1. MgPdY in #62: LDA (VWN) (remark: doubtful: it includes the strain energy of another functional's geometry) energy relative to the P-62m structure 3.79 meV/atom
2. Au5AgSb in P4/mmm, -3% biaxial strain in the (100) plane: SCAN+rVV10 volume 18.7 Å³/atom